Q: What does PBE give for ZrTiN2 in P4/mmm (+1.2% biaxial strain in the (001) plane)?
A: The a is 3.189 Å, the c-axis length is 4.407 Å, the ρ is 6.193 g cm⁻³, the average nearest-neighbor distance is 2.204 Å, the d_min(Ti–first shell) is 2.204 Å and the first-shell Ti bond distance (max.) is 2.255 Å.